DFT results

[r2SCAN+rVV10] Pm-3m ScRh3(100) on Fm-3m CaS(100) (remark: this method failed a lab check: work of separation): work of separation = 1.91 J/m²
[r2SCAN+rVV10] R-3m Y2C(0001) on P63/mmc Ti2AlN(0001): work of separation = 3.06 J/m², shortest distance across = 3.05 Å, contact potential = -0.821 eV
[r2SCAN+rVV10] Fm-3m Pt(111) on P-6m2 TaN(10-10): work of separation = 2.80 J/m², shortest distance across = 2.05 Å, contact potential = 0.291 eV
[r2SCAN+rVV10] P4/nmm LaOBr(001) on P63mc CuI(10-10): work of separation = 0.121 J/m², shortest distance across = 3.67 Å, interface dipole = 0.368 eV
[r2SCAN+rVV10] Fm-3m Xe(100) on F-43m Li2AgSb(100): work of separation = 0.167 J/m², shortest distance across = 3.06 Å, interface dipole = -0.498 eV
[r2SCAN+rVV10] tetragonal Zr3Te(100) grown on tetragonal PbTiO3(100) (remark: this method failed a lab check: work of separation): work of separation = 2.68 J/m²
[r2SCAN+rVV10] P63/mmc Sr(0001) on Fdd2 Y3Ge5(010): work of separation = 1.49 J/m², shortest distance across = 3.07 Å, contact potential = -1.21 eV
[r2SCAN+rVV10] hexagonal GaN(11-20) grown on polar orthorhombic ZrO2(210): work of separation = 1.57 J/m², shortest distance across = 1.90 Å, interface dipole = 0.791 eV
[r2SCAN+rVV10] hexagonal CdSe(11-20) grown on tetragonal ZnP2(001): work of separation = 1.08 J/m², shortest distance across = 2.42 Å, interface dipole = 0.366 eV
[r2SCAN+rVV10] Ir(001) on ScPO4(100) (zircon structure) (remark: this method failed a lab check: a work of adhesion's change between two substrates): work of separation = 1.06 J/m², work of adhesion (at most twice the metal's surface energy) = 1.06 J/m², contact angle = 135 degrees
[r2SCAN+rVV10] tetragonal CoGa3(001) grown on cubic SrS(100) (remark: this method failed a lab check: work of separation): work of separation = 0.992 J/m²
[r2SCAN+rVV10] P63/mmc WS2(0001) on R-3c Al2O3(0001), fit 2: work of separation = 0.457 J/m², shortest distance across = 2.67 Å, interface dipole = -0.467 eV
[r2SCAN+rVV10] TaN(10-11) [P-6m2] grown on hexagonal Ti2AlC(0001): work of separation = 4.30 J/m², shortest distance across = 2.62 Å, contact potential = -0.180 eV
[r2SCAN+rVV10] P-3m1 MgBr2(0001) on Pnma Ca3SiO(110): work of separation = 0.149 J/m², shortest distance across = 3.26 Å, interface dipole = -0.438 eV
[r2SCAN+rVV10] cubic VN(100) grown on α-BaCu2Se2(100) (remark: this method failed a lab check: work of separation): work of separation = 1.26 J/m²
[r2SCAN+rVV10] B1 LiF(100) grown on orthorhombic YCuS2(100): work of separation = 0.352 J/m², shortest distance across = 2.24 Å, interface dipole = -1.69 eV